First-principles data

Task: estimate the r²SCAN result for orthorhombic Co-Pd-Pt-Ni compound Co3PdPtNi3 in Fmmm.
Answer: formation enthalpy -0.05 eV atom⁻¹

Q: What does MS2 give for tetragonal SrMgZnSi2 (strontium magnesium zinc silicide) in I-4 (remark: doubtful: it includes the strain energy of another functional's geometry)?
A: The formation enthalpy is -0.27 eV atom⁻¹.

Q: What does PET-OMat-S (machine-learned potential) give for monoclinic Ir-Pt-Ni compound Ir5Pt3Ni2 in Cm (Cm-ordered, unlike-pair fraction 55%)?
A: The formation enthalpy is 0.06 eV atom⁻¹.

Q: What does PBEsol give for Ca3Au2AgAl3 in P-62m?
A: The formation enthalpy is -0.54 eV atom⁻¹.

Task: estimate the PET-OMat-S (machine-learned potential) result for Rh2Ga2Sn in P-3m1.
Answer: formation enthalpy -0.45 eV atom⁻¹

Q: What does r²SCAN give for monoclinic Ir4BSi in C2/m?
A: The formation enthalpy is -0.25 eV atom⁻¹.

Task: estimate the r²SCAN+rVV10 result for LaH2Br in R-3m.
Answer: formation enthalpy -1.37 eV atom⁻¹

Q: What does HSE06 give for trigonal V4MoSi3C8 in P3m1 (remark: doubtful: it includes the strain energy of another functional's geometry)?
A: The formation enthalpy is 0.10 eV atom⁻¹.